Calculations on an Ag_Ga center in beta-Ga2O3 (charge -1, spin 1/2, on the Ga site with 6 O at a mean 2.00 Å, about C1 symmetry, nucleus: Ga with 4 O at 1.81 to 1.87 Å, 3.29 Å from the atom with the most spin) with DD-PBE0 on HSE06 geometries yield a nuclear quadrupole coupling constant (NQCC) of gallium-69 of -18.5 MHz and a spin density integrated over the atom's Voronoi cell of 0.001 electrons.
With PBEsol on HSE06 geometries, we obtain for an Os_Ga center in wurtzite GaN (space group P6_3mc) (charge 0, spin 1/2, about Cs symmetry, nucleus: Ga with 4 N at 1.95 to 1.96 Å, 3.19 Å from the atom with the most spin, mean of 2 alike) a nuclear quadrupole coupling constant (NQCC) of gallium-69 of -3.06 MHz and a spin density integrated over the atom's Voronoi cell of 0.006 electrons.
With DD-PBE0 on HSE06 geometries, we obtain for As on Si's site next to Ga on Si's site in alpha-quartz SiO2 (space group P3221) (charge +1, spin 1/2, about C1 symmetry, nucleus: Ga with 4 O at 1.75 to 1.94 Å, part of the defect, 1.94 Å from the atom with the most spin) (remark: HSE06, which gave the structure, may spread the hole too far; the sign means little, as η is near 1) a nuclear quadrupole coupling constant (NQCC) of gallium-69 of -51.2 MHz.
With DFT-HSE06, we obtain for the Ta_Hf-Ga_Hf associate in HfZrO4 (space group Pc) (polar orthorhombic phase, Hf and Zr in alternate (001) planes, charge +1, spin 1/2, about C1 symmetry, nucleus: Ga with 6 O at 1.97 to 2.05 Å, part of the defect, 2.02 Å from the atom with the most spin) (remark: a lower, rearranged state exists) a nuclear quadrupole coupling constant (NQCC) of gallium-69 of 13.2 MHz, an asymmetry parameter of the electric-field-gradient (EFG) tensor of 0.55, a spin density integrated over the atom's Voronoi cell of -0.009 electrons, a PAW-sphere s spin population of the atom of -0.005 electrons and a p-orbital spin population in the atom's PAW sphere of -0.007 electrons.
With PBEsol on HSE06 geometries, we obtain for the N_O-Ga_Zr associate in monoclinic ZrO2 (charge -1, spin 1/2, on the O site with 3 Zr at a mean 2.09 Å, about C1 symmetry, nucleus: Ga with 5 O at 1.93 to 2.16 Å and 1 N at 1.98 Å, part of the defect, 1.98 Å from the atom with the most spin) (remark: this charge is never the stable one) a nuclear quadrupole coupling constant (NQCC) of gallium-69 of -16.8 MHz and a spin density integrated over the atom's Voronoi cell of -0.004 electrons.
With DFT-HSE06, we obtain for the Mg_Zn-Li_Zn associate in InGaZnO4 (space group P2/m) (Ga and Zn ordered in rows, charge 0, spin 1/2, about C1 symmetry, nucleus: Ga with 4 O at 1.84 to 1.88 Å, 2.65 Å from the atom with the most spin) a nuclear quadrupole coupling constant (NQCC) of gallium-69 of 11.4 MHz, an asymmetry parameter of the electric-field-gradient (EFG) tensor of 0.65, a spin density integrated over the atom's Voronoi cell of -0.004 electrons, a PAW-sphere s spin population of the atom of -0.002 electrons, a p-orbital spin population in the atom's PAW sphere of -0.004 electrons and a d contribution to the site's PAW-sphere spin magnetisation of 0.001 electrons.